Simulation summary

We ran r²SCAN on ScCo6As4 in P-6m2, hexagonal and found that its nearest neighbours (Co–As) is 2.27 Å and its nearest neighbours (Sc–As) is 2.81 Å.

When Au14ZnIn in P4/mmm is calculated with r²SCAN, the nearest neighbours (Au–Zn) is 2.87 Å, the nearest neighbours (Au–Au) is 2.88 Å and the nearest neighbours (Au–In) is 2.92 Å.

We ran r²SCAN on Li2HfZrIr2Ge2 in P-4m2, tetragonal and found that its nearest neighbours (Hf–Ir) is 2.69 Å, its nearest neighbours (Ir–Ge) is 2.69 Å, its nearest neighbours (Li–Ge) is 2.70 Å, its nearest neighbours (Li–Hf) is 2.70 Å and its nearest neighbours (Li–Zr) is 2.71 Å.

When CuCoBr4 in I-4, tetragonal is calculated with r2SCAN+U+rVV10, the nearest neighbours (Cu–Br) is 2.39 Å and the nearest neighbours (Co–Br) is 2.42 Å.

We ran r²SCAN on Hf2TiPd2Al5 in P4/mbm, tetragonal and found that its nearest neighbours (Pd–Al) is 2.54 Å, its nearest neighbours (Hf–Pd) is 2.59 Å and its nearest neighbours (Ti–Al) is 2.81 Å.

When Zr3Pd7Si4 in C2/m is calculated with r²SCAN, the nearest neighbours (Pd–Si) is 2.39 Å and the nearest neighbours (Zr–Si) is 2.87 Å.

When Fr2NaDyI6 in Fm-3m, cubic is calculated with r2SCAN+rVV10, the nearest neighbours (Dy–I) is 2.99 Å, the nearest neighbours (Na–I) is 3.07 Å and the nearest neighbours (Fr–I) is 4.29 Å.

When Fe4Ir in I4/m, tetragonal is calculated with r²SCAN, the nearest neighbours (Fe–Fe) is 2.50 Å and the nearest neighbours (Fe–Ir) is 2.56 Å.

We ran r2SCAN+U on RbFeF3 in Cmmm and found that its nearest neighbours (Fe–F) is 2.07 Å and its nearest neighbours (Rb–F) is 2.88 Å.

When Sr2AgSi in P2_1/m, monoclinic is calculated with r²SCAN, the nearest neighbours (Ag–Si) is 2.67 Å and the nearest neighbours (Sr–Ag) is 3.15 Å.

When Ti4Mn3Co in Pmmm, orthorhombic is calculated with r²SCAN, the nearest neighbours (Ti–Co) is 2.58 Å and the nearest neighbours (Ti–Mn) is 2.59 Å.

When Ca2Pd6Sn in C2/m, monoclinic is calculated with r²SCAN, the nearest neighbours (Pd–Sn) is 2.58 Å and the nearest neighbours (Ca–Pd) is 3.00 Å.

We ran r²SCAN on Mg3Au in P-3c1, trigonal and found that its nearest neighbours (Mg–Au) is 2.72 Å.

When Cd3Mn5Cl16 in Cm is calculated with r2SCAN+U, the nearest neighbours (Mn–Cl) is 2.54 Å and the nearest neighbours (Cd–Cl) is 2.62 Å.

We ran r2SCAN+rVV10 on SnBiAsS in Pmm2, orthorhombic and found that its nearest neighbours (Sn–S) is 2.72 Å and its nearest neighbours (Bi–As) is 2.77 Å.

When Ba6TeSe2S3 in C2/m, monoclinic is calculated with r2SCAN+rVV10, the nearest neighbours (Ba–S) is 3.18 Å, the nearest neighbours (Ba–Se) is 3.29 Å and the nearest neighbours (Ba–Te) is 3.40 Å.

We ran r²SCAN on BaHg2ZnF8 in P2/m, monoclinic and found that its nearest neighbours (Zn–F) is 2.03 Å, its nearest neighbours (Hg–F) is 2.24 Å and its nearest neighbours (Ba–F) is 2.59 Å.

We ran r²SCAN on Sc2Ti3Sn4 in P21/c and found that its nearest neighbours (Ti–Sn) is 2.72 Å and its nearest neighbours (Sc–Sn) is 2.90 Å.

When La4Mg7Sn6 in C2/m, monoclinic is calculated with r²SCAN, the nearest neighbours (Mg–Sn) is 2.79 Å and the nearest neighbours (La–Sn) is 3.32 Å.

When C13H20Cl2N2Ru in Cc, monoclinic is calculated with r2SCAN+rVV10, the nearest neighbours (N–H) is 1.02 Å, the nearest neighbours (H–C) is 1.08 Å, the nearest neighbours (N–C) is 1.33 Å, the nearest neighbours (C–C) is 1.36 Å, the nearest neighbours (N–Ru) is 2.17 Å and the nearest neighbours (H–Cl) is 2.36 Å.

We ran r2SCAN+rVV10 on BaLaBi in I4/mmm, tetragonal and found that its nearest neighbours (La–Bi) is 3.49 Å and its nearest neighbours (Ba–Bi) is 3.64 Å.

We ran r²SCAN on HfNbCu2Si4 in P4mm, tetragonal and found that its nearest neighbours (Cu–Si) is 2.39 Å, its nearest neighbours (Si–Si) is 2.55 Å, its nearest neighbours (Nb–Si) is 2.68 Å and its nearest neighbours (Hf–Si) is 2.69 Å.

We ran r²SCAN on Y3Ag3Zn8 in Immm and found that its nearest neighbours (Zn–Zn) is 2.46 Å, its nearest neighbours (Ag–Zn) is 2.61 Å and its nearest neighbours (Y–Zn) is 3.04 Å.

We ran r2SCAN+U on KV4O10 in Cmcm, orthorhombic and found that its nearest neighbours (V–O) is 1.59 Å and its nearest neighbours (K–O) is 2.85 Å.

We ran r²SCAN on Fe2Ni5Cu in I4/mmm, tetragonal and found that its nearest neighbours (Fe–Ni) is 2.48 Å, its nearest neighbours (Ni–Cu) is 2.48 Å and its nearest neighbours (Ni–Ni) is 2.48 Å.

We ran r²SCAN on Mn2Au3Al3 in P6_3/mcm, hexagonal and found that its nearest neighbours (Au–Al) is 2.52 Å and its nearest neighbours (Mn–Mn) is 2.75 Å.

We ran r2SCAN+rVV10 on Cs4CuO2 in C2/m, monoclinic and found that its nearest neighbours (Cu–O) is 1.80 Å and its nearest neighbours (Cs–O) is 2.92 Å.

We ran r2SCAN+rVV10 on C6H8Cl2N2Pd in P2/c, monoclinic and found that its nearest neighbours (N–H) is 1.02 Å, its nearest neighbours (H–C) is 1.08 Å, its nearest neighbours (C–C) is 1.38 Å, its nearest neighbours (N–Pd) is 2.03 Å and its nearest neighbours (H–Cl) is 2.32 Å.

We ran r²SCAN on Na3AgU2S6 in C2/m, monoclinic and found that its nearest neighbours (U–S) is 2.70 Å, its nearest neighbours (Na–S) is 2.81 Å and its nearest neighbours (Ag–S) is 2.86 Å.

When CsSb2F11 in P21/c is calculated with r²SCAN, the nearest neighbours (Sb–F) is 1.87 Å and the nearest neighbours (Cs–F) is 3.06 Å.

When Fe4Pd5Cu in P4/mmm, tetragonal is calculated with r²SCAN, the nearest neighbours (Fe–Pd) is 2.64 Å and the nearest neighbours (Pd–Cu) is 2.64 Å.

We ran r2SCAN+rVV10 on Pb5Bi2Po2S6 in P-3m1, trigonal and found that its nearest neighbours (Pb–S) is 2.97 Å, its nearest neighbours (Bi–S) is 3.01 Å and its nearest neighbours (Bi–Po) is 3.09 Å.